r²SCAN+rVV10 gives C12H12BiCl3N2 (space group P-1, no. 2) a me* along [110] of 1.1 mₑ, an effective mass of electrons at an angle of 4° to [1−10] of 2.0 mₑ and a me* at 2° from the ab-plane normal of 9.0 mₑ.